When H2O adsorbed on a full inhibitor layer of thiophene (bound by thiophene → C4H3S* + ½ H2; 4.7 per nm²) on clean (111) facet of Cu (supercell area of 1.48 nm²) is calculated with r2SCAN+rVV10 (remark: includes a rearrangement of the surface; the reference surface relaxed to a lower form), the shortest distance from the molecule's H to the surface's C is 2.32 Å and the net Bader charge of the adsorbed molecule is -0.04 e. We ran r2SCAN+rVV10 on H2 adsorbed on a full inhibitor layer of acetylacetone (enol) (bound by Hacac → C5H7O2* + H*; 2.6 per nm²) on bare TiSi2(001) in the C54 phase (supercell area of 1.57 nm²) (remark: the slab has a lower form) and found that its shortest distance from the molecule's H to the surface's C is 2.98 Å and its net Bader charge of the adsorbed molecule is 0.00 e.